With HSE06 on r²SCAN geometries, we obtain for a Zn atom (neighbours O at 1.93, 1.94 and 2.02 Å; H at 1.78 and 1.80 Å; nearest metal Zn at 2.83 Å; 1.78 Å from the defect) at an O vacancy holding two H (charge +1; as two H on metals; the missing O was bonded to 1 In and 3 Zn; nearest metals Zn at 1.8 Å, In at 2.0 Å, Zn at 2.1 Å, Zn at 3.0 Å and Zn at 3.1 Å) in amorphous InGaZnO4 of low density (4.75 g/cm³) (remark: a learned potential made the glass; the structure isn't a minimum in HSE06; the isotropic part lacks core polarization; this form is never the stable one in HSE06) an isotropic ⁶⁷Zn hyperfine coupling of -46.1 MHz, a principal ⁶⁷Zn hyperfine value (smallest in size) of -30.1 MHz, a principal ⁶⁷Zn hyperfine value (middle in size) of -48.3 MHz and a principal ⁶⁷Zn hyperfine value (largest in size) of -60.0 MHz.